DFT results

| Formula | System | Theory | Remark | Result |
|---|---|---|---|---|
| otherwise hydrogen-terminated Si(110) surface | band of the bend of SiH bonded to Si (one mode per cell) at the reacting site after the step Si2H5* → SiH* + SiH4(g) (at two bonded surface atoms (Si-Si2H5 and Si-H)), lateral cell size 1.3 nm² | PBEsol | not checked against measurements; the product may have lower forms; rough, from few k-points | total in-plane IR intensity per cell (both components added) 23 km/mol |
| α-cristobalite SiO2(101) with 4.9 single silanols per nm² | band of the bend of OH bonded to Si (mixed with the motion of the slab's own bonds; the lower in wavenumber of 2 such; one mode per cell) at the reacting site after the step O-H* + SiH2I2 → O-SiH2I* + HI, 1.6 nm² cell | r2SCAN+rVV10 | not checked against measurements; the product may have lower forms; less sure, as it couples to atoms that were held | infrared intensity per cell for polarization perpendicular to the surface 4.4 km/mol |